Calculated properties

DFT (r2SCAN) gives Sc4ZnS2 in Cmcm a plasma frequency of 2.53 eV, a root mean square (RMS) electron velocity on the Fermi surface of 2.51 ×10⁵ m/s, a ρ_0λ product of 21.2 ×10⁻¹⁶ Ω m², a lowest plasma frequency ω_p of 1.87 eV, a largest principal plasma frequency of 3.31 eV and a figure of merit ρλ along the optimal transport axis of 13.8 ×10⁻¹⁶ Ω m².